Calculated properties

Formula, Case, Theory, Remark, C_Q(¹⁷O) [MHz]
melt-quenched amorphous InGaZnO4 (quench rate 270 K/ps), "O atom (bonded to 1 In, 1 Ga and 1 Zn; 3.53 Å from the defect) at an O vacancy holding two H (charge +2; as one H on metal and a hydroxyl; the missing O was bonded to 3 Zn; nearest metals Zn at 1.8 Å, Zn at 2.2 Å, Zn at 2.5 Å, Zn at 3.2 Å and In at 3.7 Å)", LAK on r2SCAN geometries, such values missed their lab check; a learned potential made the glass, 3.76